Calculated properties

Neutral V_Pt in Pt-Cu-Al compound Pt₂CuAl (I4/mmm) (supercell size: 32 atoms) was studied in r2SCAN, where its DOS within ~0.4 eV of E_F equals 0.248 states/eV per atom.
Within r2SCAN, a (112̄0)-oriented surface of Mg-Zr compound MgZr₃ (R3̄m) (12.7 Å thick film) is found to have a mean NN distance of 3.088 Å, a slab thickness d between the centres of the outermost atoms of 10.99 Å and a closest atom–atom distance of 3.026 Å.
the Ba-Ag-Al-Sn compound Ba₂Ag₃Al₄Sn (P4̄m2) was studied in r2SCAN, where its unit cell dimension a equals 4.617 Å and its unit-cell edge length c equals 11.37 Å.
ordered PbSe₀.₇₅Te₀.₂₅ (Imm2) was studied in r2SCAN (remark: doubtful: this method may have relaxed the cell to another structure than the given one), where its calculated lowest direct bandgap equals 0.677 eV.
Within r2SCAN, a (112̄0)-oriented surface of AlGa₃P₃Sb (R3m) (4.0 Å thick film) is found to have an electron affinity χ of 3.6 eV.
Within r2SCAN, the (100) surface of Cd6SSe4Te (C2) (12.9 Å film) is found to have an electron affinity χ of 4.3 eV.
Neutral Hf_Ti in ordered Hf₀.₅Ti₀.₅O₂ (Pnc2) (24-atom cell, chemical potentials of the pure elements) was studied in LDA (remark: doubtful: it includes the strain energy of another functional's geometry), where its formation energy E_f equals -1.4 eV.
The (11-20) surface of TlCdSbCl6 (P312) (10.2 Å film) was studied in TASK, where its IP equals 7.3 eV.
A (001)-oriented surface of indium gallium aluminum selenide (InGa₂AlSe₆) (C2/c) (6.5 Å thick film) was studied in LDA, where its calculated lowest direct bandgap equals 1.551 eV.
Within OFR2, neutral Ca_Sc (site 1 of 2) in calcium scandium selenide (CaSc₄Se₅) (C2/m) (supercell size: 30 atoms) is found to have a DOS within ~0.4 eV of E_F of 0.464 states/eV per atom.
Within PET-OMAD-S (machine-learned potential), the Au-Cu-Sn compound Au₂CuSn₃ (C2/m) (remark: without LO-TO splitting) is found to have a highest phonon wavenumber at q = 0 (without LO–TO splitting) of 205 cm^-1.
Within r2SCAN+rVV10, the Nb-Ni compound NbNi₅ (F4̄3m) is found to have a DOS within ~0.4 eV of E_F of 0.870 states/eV per atom.
Within HSE06, neutral V_Ba (next to 1 I and 10 P) in Ba₂P₇I (P2₁/m) (supercell size: 40 atoms) (remark: doubtful: the moment doesn't fit the electron count, so bands are partly filled on this k-mesh) is found to have a calculated largest E_g near the Fermi energy of 1.440 eV, a calculated ε(lowest unoccupied) − ε(highest occupied) of 0.000 eV, a total spin moment m_s of the cell of 1 μ_B and a highest spin magnetic moment among all atomic sites of 0.250 μ_B.
lanthanum tantalum niobium oxide (La₂TaNbO₈) (C2) was studied in evGW0@r2SCAN, where its calculated band gap equals 5.9 eV.
Y₂GeCl₂ (R3̄m) was studied in r2SCAN+D3(BJ), where its unit cell dimension a equals 4.062 Å and its unit-cell edge length c equals 27.66 Å.
Cu_Si in B20 cobalt monosilicide (P2₁3) (site fraction 1/16) was studied in vdW-DF-cx (remark: doubtful: the moment doesn't fit the electron count, so bands are partly filled on this k-mesh), where its calculated ε(lowest unoccupied) − ε(highest occupied) equals 0.000 eV.
Neutral Al_Ag (next to 8 Ag and 4 Al) in Ag-Al compound AgAl (C2/m) (in the silver-rich limit, using a cell of 24 atoms) was studied in HSE06 (remark: doubtful: it includes the strain energy of another functional's geometry), where its formation energy E_f equals 0.5 eV.
Zn_Pt (site 2 of 3) in Pt-Al compound Pt₃Al (P4/mbm) (site fraction 1/24) was studied in r2SCAN+D3(BJ)-ATM, where its DOS within ~0.4 eV of E_F equals 0.429 states/eV per atom.
Neutral V_Nb in Ti-Nb-Al compound Ti₃Nb₂Al₂ (R3̄m) (supercell size: 28 atoms) was studied in PBEsol, where its DOS within ~0.4 eV of E_F equals 1.042 states/eV per atom.
Within r2SCAN, the (11-20) surface of MgSc2Pd4Sn (R-3m) (11.4 Å film) is found to have a mean NN distance of 2.729 Å, a slab thickness d between the centres of the outermost atoms of 9.420 Å and a closest atom–atom distance of 2.658 Å.
The (11-20) surface of ZnPbF6 (R-3) (13.1 Å film) was studied in HISS+SOC, where its calculated lowest direct bandgap equals 4.978 eV.
the Nb-Ir-Cu compound NbIr₂Cu (I4/mmm) was studied in PET-OMat-S (machine-learned potential), where its elastic tensor component C44 equals 123.1 GPa and its ν (Hill average) equals 0.323.
Cd_Bi in zirconium bismuth antimonide (Zr₆BiSb) (Pm3̄) (site fraction 1/4) was studied in r2SCAN, where its ΔE_sub equals 0.7 eV.
Within MS0, Pd₆Ge₂Sb (P6̄2m) is found to have a calculated band gap of 0.0 eV.